First-principles data

| Crystal | Symmetry | System | Functional | Work function [eV] |
|---|---|---|---|---|
| Ir2 Rh1 | - | (001)-cut slab, thickness ~11 Å, Ag replacing the outermost Rh atoms | r2SCAN | 5.1 |
| monoclinic Ag5 Cu2 | C2/m | (100) facet, 9.5-Å-thick slab | N12 | 4.0 |
| Co2Pt3Ni4 | C2/m | (001) surface, 11.1 Å film | PBEsol | 5.1 |
| rhombohedral Al4 Pt1 Ru1 | R-3m | (11-20) facet, 6.2-Å-thick slab | r2SCAN | 4.4 |